Q: What does r2SCAN meta-GGA give for trigonal MgO₈Ru₂Sr in P-3m1?
A: The hole mass (in the ab plane) is 5.3 m_e and the hole mass (along c) is 20 m_e.

Task: estimate the r2SCAN+rVV10 result for orthorhombic BaBeBr₄ in Pnna.
Answer: hole mass (along a) 1.3 m_e, hole mass (along b) 2.9 m_e and hole mass (along c) 6.9 m_e